DFT results

| Crystal | Symmetry | Functional | Magnetization M [Bohr magnetons per atom] |
|---|---|---|---|
| O4 Sn1 Zr1 | P2/c | r2SCAN+rVV10 | 0.00 |
| Ac1 Ga1 O3 | Pm-3m | HSE06 hybrid DFT | 0.00 |
| TiSn2O4 | P42/mbc | HSE06 hybrid DFT | 0.00 |
| As4 Cd1 In4 Se1 | R3m | r2SCAN meta-GGA | 0.00 |